Simulation summary

* SrAuP [Pmmm]: LAK (remark: doubtful: it includes the strain energy of another functional's geometry) formation enthalpy -0.87 eV/atom
* Ca2 In8 Sn1 [Cmmm, no. 65], strontium-on-calcium substitution, substituted fraction x = 1/6: r2SCAN substitution energy E_sub 0.11 eV
* SrRuNiSi2 [I-4m2]: v2-sregTM density of states N(E) averaged over approximately EF ± 0.2 eV 0.364 states/eV per atom
* Ca2 Ge1 P2(100) [Cmc21, no. 36], 3.8 Å slab: PBEsol+D3(BJ) (remark: doubtful: it includes the strain energy of another functional's geometry) γ_surf 0.92 J/m^2
* C1 N5 O2 Rb1 [P1, no. 1], silicon-on-nitrogen substitution (site 4 of 5), substituted fraction x = 1/20: PBEsol (remark: doubtful: it relaxed to a cell whose proportions differ from the given one's by over 8%) substitution energy E_sub -2.16 eV
* Cu1 Mg1 Ni1 Y1 [F-43m, no. 216], neutral nickel vacancy defect, 32-atom simulation cell: rMS-RPBEl density of states N(E) averaged over approximately EF ± 0.4 eV 0.657 states/eV per atom
* S3 Sb1 Sc4 [P63/mmc, no. 194], neutral antimony-on-scandium antisite defect (next to 3 S and 3 Sb), 48-atom simulation cell: r2SCAN+D3(BJ)-ATM density of states N(E) averaged over approximately EF ± 0.4 eV 0.444 states/eV per atom
* Ge7 Y4 [P21, no. 4], tin-on-germanium substitution (site 2 of 7), substituted fraction x = 1/28: MACE-MPA-0 (machine-learned potential) (remark: doubtful: the cells may differ in a second way, such as a distortion that only some of them made, so their differences needn't come from the stated change) substitution energy E_sub 0.35 eV
* Cu1 Nb1 Se2(11-20) [P63mc, no. 186], 7.0 Å slab: PBEsol density of states N(E) averaged over approximately EF ± 0.2 eV 0.282 states/eV per atom
* alpha-Sn [Fd-3m, no. 227], substitutional rhodium, substituted fraction x = 1/32: HSE06 substitution energy E_sub 0.96 eV
* Fe1 Hf1 Mg1 Sc1 [P4mm, no. 99], neutral magnesium vacancy defect, 32-atom supercell, referenced to the pure elements: PET-OMat-S (machine-learned potential) defect formation enthalpy ΔHf 1.40 eV
* Fe3As [P63/mmc]: LDA net spin moment 1.75 μ_B/atom